We ran WC on Ta₃Ag₂Au (No. 12) (remark: doubtful: it includes the strain energy of another functional's geometry) and found that its excess enthalpy over a mechanical mixture of P4/mmm TaAu and P4/mmm TaAg is -10.80 meV per atom.